DFT results

| Crystal | Symmetry | Functional | Result |
|---|---|---|---|
| Ti3Ni2Ga4 intermetallic | C2/m, monoclinic | r2SCAN meta-GGA | Ni local moment 0.24 μ_B |
| Rb3Tm2SbTe6 | C2/m, monoclinic | r2SCAN+rVV10 shifted to the HSE06 gap | n(589 nm, E ⊥ ab) 2.88; n_b(589 nm) 3.41; index of refraction along a at a wavelength of 589 nm 3.41 |
| yttrium nickel carbide YNiC | P42/mmc, tetragonal | r2SCAN meta-GGA | wavelength at the reflectance minimum 400 nm; dip reflectivity R_dip 41 % |
| Nb2RuIr5 intermetallic | Pbam, orthorhombic | r2SCAN meta-GGA | 450 nm reflectance 65 %; 550 nm reflectance 61 %; 633 nm reflectance 61 %; 650 nm reflectance 60 % |
| MnCr2GeSe6 | R3 | r2SCAN meta-GGA | stiffness matrix element C11 126 GPa; stiffness matrix element C12 49.5 GPa; stiffness matrix element C13 50.8 GPa; stiffness matrix element C33 117 GPa; stiffness matrix element C44 44.7 GPa; stiffness matrix element C14 -5.0 GPa |
| (NH4)2Mn(H2P2O7)2·2H2O | P-1 | r2SCAN+U+rVV10 | E_hull 5 meV atom⁻¹; density ρ 2.18 g/cm3 |
| radium silver tin selenide RaAg2SnSe4 | I222, orthorhombic | r2SCAN+rVV10 | energy offset between the first and second valence bands 1.59 eV |
| Pd6Ag5Zn intermetallic | Cmmm, orthorhombic | r2SCAN meta-GGA | ε″ (interband, 3 eV) 10; ε″ (interband, 5 eV) 4.8 |
| YMg2Sn2 | P4/mmm | r2SCAN meta-GGA | formation enthalpy -0.4 eV/atom |
| Ca2Cu3In intermetallic | Fmmm, orthorhombic | r2SCAN meta-GGA | Ca 3d projected DOS at the Fermi level (states/eV per Ca atom) 0.48; Cu 3d projected DOS at the Fermi level (states/eV per Cu atom) 0.099; In 5s projected DOS at the Fermi level (states/eV per In atom) 0.056; In 5p projected DOS at the Fermi level (states/eV per In atom) 1.19 |
| Ca2PdGa6 intermetallic | C2/m, monoclinic | r2SCAN meta-GGA | ρλ along the worst axis 17.2 ×10⁻¹⁶ Ω m² |
| Au2TiAl intermetallic | P4/mmm, tetragonal | r2SCAN meta-GGA | mean interband ε″ (800–2500 nm) 23 |